DFT results

Compound  System  Functional  Remark  Result
a-Si₃N₄ surface bearing 4.3 NH₂ groups and 4.3 NH groups per nm²  MoCl5 adsorbed on a full inhibitor layer of benzotriazole (bound by benzotriazole + NH2* → C6H4N3* + NH3; 3.4 per nm²), less one molecule per cell,, 1.16 nm² cell  r2SCAN+rVV10  one patch of a glass that a learned potential made; the slab has a lower form  nearest-neighbour distance from the molecule's Cl to surface H 2.39 Å; nearest-neighbour distance from the molecule's Mo to surface N 2.32 Å; precursor Mo height above the top non-hydrogen atom of the undisturbed layer -2.9 Å; Bader charge of the adsorbate -0.24 e
a-Al₂O₃ with a surface OH coverage of 7.2 per nm²  MoCl5 adsorbed on a full inhibitor layer of benzenethiol (bound by PhSH + OH* → C6H5S* + H2O; 2.7 per nm²), less one molecule per cell,, 1.11 nm² cell  r2SCAN+rVV10  one patch of a glass that a learned potential made; the slab has a lower form  nearest-neighbour distance from the molecule's Cl to surface H 2.20 Å; closest approach of the molecule's Mo to any inhibitor S atom 2.60 Å; precursor Mo height above the top non-hydrogen atom of the undisturbed layer -1.4 Å; Bader charge of the adsorbate -0.35 e
dried a-SiO₂ with strained, exposed Si sites and 1.4 free OH/nm²  PCl3 adsorbed, 1.45 nm² cell  r2SCAN+rVV10  one patch of a glass that a learned potential made; the slab has a lower form  nearest-neighbour distance from the molecule's Cl to surface H 2.58 Å; Bader charge of the adsorbate 0.02 e